| Formula | Functional | Valence offset (film less substrate) [eV] | Conduction offset (film less substrate) [eV] |
|---|---|---|---|
| PtS2 (0001) (P-3m1)/BaSe (100) (Fm-3m) | r2SCAN+rVV10 with HSE06 band edges | -0.32 | -1.79 |